## CaPt2Ga2 [P4/nmm, #129]
PBEsol results
lowest optical phonon at the zone centre (negative if imaginary): 48.03 cm⁻¹

## Ni8Al [I4/mmm, #139]
PET-OMat-S (machine-learned potential) results
lowest optical phonon at the zone centre (negative if imaginary): 180.7 cm⁻¹

## BaSn2Te3 [Pmc2_1, #26]
PBEsol results
lowest optical phonon at the zone centre (negative if imaginary): 29.07 cm⁻¹

## Co3Pt2Al [P4/mmm, #123]
EAM (force field) results
lowest optical phonon at the zone centre (negative if imaginary): 62.88 cm⁻¹